Computed values

- orthorhombic Ag1 Co1 Ge1 (Pnma, no. 62): r²SCAN density 9.21 g/cm³, energy above competing phases 228 meV/atom, cohesive energy 3.67 eV/atom, states at Fermi level 0.28 per eV per atom
- orthorhombic Se4 Sn1 Y2 (Cmc2$_{1}$, no. 36): r²SCAN+rVV10 density 5.28 g/cm³, energy above competing phases 23 meV/atom, cohesive energy 4.96 eV/atom
- ErCoGe (Pnma): r²SCAN density 9.62 g/cm³, energy above competing phases -1 meV/atom, states at Fermi level 0.39 per eV per atom
- TiNbNi2 (Pm): r²SCAN density 7.90 g/cm³, energy above competing phases 33 meV/atom, states at Fermi level 0.84 per eV per atom
- SrSiO3 (Pm-3m): r²SCAN density 5.55 g/cm³, cohesive energy 5.99 eV/atom; vs lab value: SrSiO3 (monoclinic, C2/c): density 3.65 g/cm³
- monoclinic La1 S5 Si1 Y1 (P2$_{1}$/c, no. 14): r²SCAN+rVV10 density 3.94 g/cm³, energy above competing phases -14 meV/atom, cohesive energy 5.48 eV/atom
- Y7NiB13 (P-6): r²SCAN density 5.18 g/cm³, energy above competing phases 64 meV/atom, cohesive energy 5.98 eV/atom, states at Fermi level 0.49 per eV per atom
- monoclinic O6 Pt1 Ti2 (P2$_{1}$/c, no. 14): r²SCAN density 6.87 g/cm³, energy above competing phases 6 meV/atom, cohesive energy 5.99 eV/atom
- tetragonal B20 P20 Si1 (I4$_{1}$md, no. 109): r²SCAN density 2.96 g/cm³, energy above competing phases 15 meV/atom, cohesive energy 5.24 eV/atom
- tetragonal Ba1 Mg2 Sn1 (I4/mmm, no. 139): r²SCAN density 3.60 g/cm³, energy above competing phases 239 meV/atom, cohesive energy 2.47 eV/atom, states at Fermi level 0.56 per eV per atom
- orthorhombic Ba2 I2 O1 (Ibam, no. 72): r²SCAN density 4.95 g/cm³, energy above competing phases -40 meV/atom, cohesive energy 4.37 eV/atom
- orthorhombic Au1 Mn1 Nb1 S4 (Imma, no. 74): r²SCAN+rVV10 density 5.69 g/cm³, energy above competing phases 114 meV/atom, cohesive energy 4.54 eV/atom, states at Fermi level 0.32 per eV per atom
- trigonal Be1 Mg1 Mo2 N4 (P3m1, no. 156): r²SCAN density 6.01 g/cm³, cohesive energy 5.33 eV/atom
- monoclinic As1 Ir2 O5 (C2/m, no. 12): r²SCAN+rVV10 density 8.89 g/cm³, energy above competing phases 137 meV/atom, cohesive energy 4.98 eV/atom, states at Fermi level 0.39 per eV per atom
- O1-NiO2 (P-3m1): r²SCAN+rVV10 density 5.22 g/cm³, cohesive energy 4.46 eV/atom
- YCu3Sb3 (P63/m): r²SCAN+rVV10 density 7.72 g/cm³, energy above competing phases 56 meV/atom, cohesive energy 3.94 eV/atom, states at Fermi level 0.27 per eV per atom